First-principles data

According to PBEsol on r²SCAN geometries, an added Hf atom in a-Ti37Al27C36 (atom relaxed after insertion at the largest voids, unweighted mean over sites) (remark: not checked against measurements; a learned potential made the glass) has a heat of solution relative to bulk Hf of -0.43 eV.

At the RPBE on r²SCAN geometries level, substitutional Pd on the Ti site (Pd_{Ti}) in tetragonal intermetallic TiAl3 in I4/mmm (remark: not checked against measurements) shows an E_sol(Pd), μ_Pd = E_bulk(Pd), μ_Ti = E_bulk(Ti) of 0.28 eV.

According to DFT (r2SCAN), substitutional Cu on the N site (Cu_{N}) in hexagonal VN (vanadium nitride) in P-6m2 (remark: not checked against measurements) has a dissolution energy of Cu with bulk Cu and N2 as reference states of 8.90 eV.

At the PBEsol on rescaled r²SCAN geometries level, C bound to the Al vacancy in cubic intermetallic CoAl in Pm-3m (C with 4 Co and 1 Al neighbors, incl. vacancy formation, μ_C from CH4 with H2 released, μ_Al from pure Al) (remark: not checked against measurements; run without spin, though r2SCAN would give the crystal moments) shows a dissolution energy neglecting zero-point vibrations of 5.48 eV and a ΔE_sol (with r2SCAN ZPE correction) of 4.93 eV.

According to DFT (r2SCAN), an interstitial In atom in amorphous hydrogenated silicon carbonitride, a-SiCN:H, containing 39 at.% H (charge state 0, averaged over the lowest-energy site in each cell) (remark: not checked against measurements; the glass is a bond-switching model) has a heat of solution relative to bulk In of 1.69 eV and a dissolution energy with respect to a free In atom of -0.70 eV.

According to PBEsol on r²SCAN geometries, Al_i in a-C:H with 36 at.% H (net charge +1, Fermi energy at midgap, cell average over ground-state sites) (remark: not checked against measurements; the glass is a bond-switching model; the glass settled further in some cells; charge or spin leaves the guest in some cells) has a heat of solution relative to bulk Al of 1.79 eV and a dissolution energy with respect to a free Al atom of -2.02 eV.

At the RPBE on rescaled r²SCAN geometries level, B bound to the Ti vacancy in cubic TiC (titanium carbide) in Fm-3m (B next to 4 C, host C displaced off the lattice sites, including the vacancy's formation, B taken from α-rhombohedral B, removed Ti referred to the pure element) (remark: not checked against measurements) shows a dissolution energy neglecting zero-point vibrations of 4.63 eV.

According to r²SCAN on r²SCAN+rVV10 geometries, one Xe atom in borophosphosilicate glass with three B and two P to 14 Si (modelled as Si28B6P4O75) (at one cell's lowest site, centred 2.97 Å from the nearest atom of the undisturbed glass, closest contact Xe to O 3.24 Å) (remark: not checked against measurements; the glass is a bond-switching model) has a solution energy (relative to the free gas, negative if bound) of 0.10 eV.

At the PBEsol on r²SCAN geometries level, interstitial Ta in MoSi2 in I4/mmm (remark: not checked against measurements; may not be converged with the cell's size; it pushes an atom of Mo off its site) shows a heat of solution of Ta from bulk tantalum of 7.44 eV.

According to r²SCAN on r²SCAN+rVV10 geometries, one CO molecule in Si30C10O55H30 model of organosilicate glass (SiCOH) with a methyl-to-silicon ratio of 1:3 (most favorable site in one cell, center to nearest glass atom 3.34 Å before insertion, shortest contact after insertion 2.93 Å for C–H) (remark: not checked against measurements; the glass is a bond-switching model) has a solution energy (relative to the free gas, negative if bound) of -0.10 eV.

According to optB86b-vdW on r²SCAN geometries, substitutional Al on the N site (Al_{N}) in hexagonal NbN (niobium nitride) in P-6m2 (chemical potentials bounded by the elemental phases or spontaneous vacancy formation, competing compounds not considered) (remark: not checked against measurements) has an E_sol(Al), Nb-rich, μ_Al = E_bulk(Al) of 6.05 eV and an E_sol(Al), N-rich, μ_Al = E_bulk(Al) of 8.72 eV.

At the r²SCAN on r²SCAN+rVV10 geometries level, one NH3 molecule in organosilicate glass (SiCOH) with CH2 as a quarter of its bridges (modelled as Si32C16O48H32) (at one cell's lowest site, centred 2.43 Å from the nearest atom of the undisturbed glass, closest contact H to O 2.31 Å) (remark: not checked against measurements; the glass is a bond-switching model) shows a solution energy (relative to the free gas, negative if bound) of -0.29 eV.

According to HSE06 on r²SCAN geometries, an extra La atom in organosilicate glass (SiCOH) with one methyl group to each Si (charge +1, Fermi level at mid-gap, mean over cells' lowest sites) (remark: not checked against measurements; the glass is a bond-switching model) has a dissolution energy with respect to a free La atom of -4.33 eV.

At the RPBE on rescaled r²SCAN geometries level, N bound to the Ni vacancy in cubic Ni3Si (nickel silicide) in Pm-3m (N with 5 neighboring Ni, incl. vacancy formation, μ_N from NH3 with H2 released, μ_Ni from pure Ni) (remark: not checked against measurements) shows a dissolution energy neglecting zero-point vibrations of 3.69 eV and a ΔE_sol (with r2SCAN ZPE correction) of 3.31 eV.

At the r²SCAN+rVV10 level, one He atom in HfAl2O5 glass (most favorable site in one cell, center to nearest glass atom 2.44 Å before insertion, shortest contact after insertion 2.51 Å for He–O) (remark: not checked against measurements; a learned potential made the glass) shows a solution energy (relative to the free gas, negative if bound) of 0.14 eV and a vibrational zero-point contribution to the solution energy E_sol of 0.05 eV.

At the PBEsol on rescaled r²SCAN geometries level, F bound to the Ti vacancy in orthorhombic TiSi (titanium silicide) in Pnma (F adjacent to 3 Ti and 3 Si, including the cost of creating the Ti vacancy, relative to gas-phase F2 and pure titanium) (remark: not checked against measurements) shows a dissolution energy neglecting zero-point vibrations of 1.57 eV and a ΔE_sol (with r2SCAN ZPE correction) of 1.58 eV.

According to PBEsol on r²SCAN geometries, an added Mg atom in a-Ta50N32O18 (atom relaxed after insertion at the largest voids, unweighted mean over sites) (remark: not checked against measurements; a learned potential made the glass; the glass settled further at some sites) has a heat of solution relative to bulk Mg of -1.31 eV.

At the r²SCAN+rVV10 on r²SCAN geometries level, an added Ir atom in a-HfSiO4 (net charge -1, Fermi energy at midgap, cell average over ground-state sites) (remark: not checked against measurements; a learned potential made the glass) shows a heat of solution relative to bulk Ir of 3.87 eV and a dissolution energy with respect to a free Ir atom of -3.71 eV.

At the r²SCAN+rVV10 on rescaled r²SCAN geometries level, F trapped at a vacancy of Ni in Ni2Si in Pnma (the lowest of the inequivalent Ni sites, F next to 1 Si, including the vacancy's formation, F taken from HF with release of H2, removed Ni referred to the pure element) (remark: not checked against measurements) shows a dissolution energy neglecting zero-point vibrations of 3.08 eV and a ΔE_sol (with r2SCAN ZPE correction) of 3.02 eV.

According to RPBE on r²SCAN geometries, substitutional Pd on the Cu site (Pd_{Cu}) in tetragonal intermetallic CuAl2 in I4/mcm (chemical potentials bounded by the elemental phases or spontaneous vacancy formation, competing compounds not considered) (remark: not checked against measurements) has an E_sol(Pd), Cu-rich, μ_Pd = E_bulk(Pd) of -1.11 eV and an E_sol(Pd), Al-rich, μ_Pd = E_bulk(Pd) of -1.56 eV.

According to DFT (r2SCAN), O bound to the Ru vacancy in tetragonal intermetallic Ru2Al3 in I4/mmm (O coordinated by 5 Al, vacancy formation energy included, O from H2O releasing H2, removed Ru referenced to elemental Ru) (remark: not checked against measurements) has a dissolution energy neglecting zero-point vibrations of 1.30 eV and a zero-point-corrected energy of solution ΔE_sol of 1.07 eV.

At the r²SCAN+rVV10 on r²SCAN geometries level, an added Mg atom in a-Si2N2O (charge state 0, averaged over the lowest-energy site in each cell) (remark: not checked against measurements; a learned potential made the glass; the guest binds to a flaw of the glass in some cells; the glass settled further in some cells) shows a heat of solution relative to bulk Mg of -1.11 eV and a dissolution energy with respect to a free Mg atom of -2.93 eV.

At the DFT (r2SCAN) level, a Cl interstitial defect (Cl_{i}) in cubic ZrN (zirconium nitride) in Fm-3m (most stable site, Cl takes a site of N and pushes that atom out, Cl next to 4 N and 6 Zr, host N displaced off the lattice sites, Cl taken from HCl with release of H2) (remark: not checked against measurements; the small cell strains the interstitial, raising its energy) shows a dissolution energy neglecting zero-point vibrations of 7.36 eV and a zero-point-corrected energy of solution ΔE_sol of 7.38 eV.

At the DD-PBE0 on r²SCAN geometries level, an extra Ru atom in borophosphosilicate glass with 3 B and 2 P per 14 Si (net charge +1, Fermi energy at midgap, cell average over ground-state sites) (remark: not checked against measurements; the glass is a bond-switching model) shows a dissolution energy with respect to a free Ru atom of -2.69 eV.

At the DFT (r2SCAN) level, an extra Ru atom in amorphous Nb2O5 (charge +4, Fermi level at mid-gap, mean over cells' lowest sites) (remark: not checked against measurements; a learned potential made the glass; the glass settled further in some cells) shows a heat of solution relative to bulk Ru of -0.17 eV and a dissolution energy with respect to a free Ru atom of -6.44 eV.

At the PBEsol on r²SCAN geometries level, an added Ru atom in a-La2O3 (charge state 0, averaged over the lowest-energy site in each cell) (remark: not checked against measurements; a learned potential made the glass; the glass settled further in some cells; this method may prefer other sites) shows a heat of solution relative to bulk Ru of 2.64 eV and a dissolution energy with respect to a free Ru atom of -5.13 eV.

At the RPBE on r²SCAN geometries level, substitutional Ti on the Al site (Ti_{Al}) in cubic intermetallic RuAl in Pm-3m (chemical potentials bounded by the elemental phases or spontaneous vacancy formation, competing compounds not considered) (remark: not checked against measurements) shows an E_sol(Ti), Ru-rich, μ_Ti = E_bulk(Ti) of -1.81 eV and an E_sol(Ti), Al-rich, μ_Ti = E_bulk(Ti) of -0.54 eV.

At the DFT (r2SCAN) level, an added Cu atom in a-Si3N4 (net charge -1, Fermi energy at midgap, cell average over ground-state sites) (remark: not checked against measurements; a learned potential made the glass; the guest binds to a flaw of the glass in some cells) shows a heat of solution relative to bulk Cu of 1.57 eV and a dissolution energy with respect to a free Cu atom of -2.32 eV.

According to RPBE on r²SCAN geometries, Si on W's site in WC in P-6m2 (remark: not checked against measurements) has an E_sol(Si), μ_Si = E_bulk(Si), μ_W = E_bulk(W) of 4.19 eV.

At the PBEsol on r²SCAN geometries level, a Pt interstitial defect (Pt_{i}) in tetragonal TiAlN2 (titanium aluminum nitride) in I41/amd (chemically ordered alloy) (remark: not checked against measurements) shows a heat of solution of Pt from bulk platinum of 9.42 eV.

According to HSE06 on r²SCAN geometries, an added Ge atom in a-InGaZnO4 (net charge +4, Fermi energy at midgap, cell average over ground-state sites) (remark: not checked against measurements; a learned potential made the glass) has a dissolution energy with respect to a free Ge atom of -8.56 eV.

At the DD-PBE0 on r²SCAN geometries level, an interstitial Mo in organosilicate glass (SiCOH) where methyl groups number one-third of the Si atoms (net charge +2, Fermi energy at midgap, cell average over ground-state sites) (remark: not checked against measurements; the glass is a bond-switching model) shows a dissolution energy with respect to a free Mo atom of -0.98 eV.